Computed values

Na2IrH2F8 [C2/m] / DFT (r2SCAN) / electron effective mass along b: 45 mₑ
Ti2RuS4 [C2/m] / DFT (r2SCAN) / ρλ along the worst axis: 29.6 ×10⁻¹⁶ Ω m²
YCo2As2 [P4/nmm] / DFT (r2SCAN) / net magnetization: 0.17 Bohr magnetons per atom
BaCaAuSi3 [Fmmm] / DFT (r2SCAN) / formation energy per atom: -0.64 eV/atom
YNi4Rh2 [I4/mmm] / DFT (r2SCAN) / N(EF): 0.79 per eV per atom
Ti2CoRhBi2 [Pm] / DFT (r2SCAN) / cell volume per atom: 19.0 Å³/atom
ScCu2In [P63/mmc] / DFT (r2SCAN) / ħω_p: 4.23 eV / Fermi velocity vF (rms): 4.37 ×10⁵ m/s / resistivity–mean free path product (ρλ): 13.4 ×10⁻¹⁶ Ω m² / lowest free-carrier plasma energy: 3.70 eV / Drude plasma energy (maximum over directions): 4.47 eV / electrical resistivity times electron mean free path (ρ·λ) for transport along the best axis: 12.4 ×10⁻¹⁶ Ω m²
Sr3Ce2HfP6 [C2/m] / r²SCAN+rVV10 / Hf–P nearest-neighbor distance: 2.70 angstrom / Ce–P nearest-neighbor distance: 2.84 angstrom / Sr–P nearest-neighbor distance: 3.04 angstrom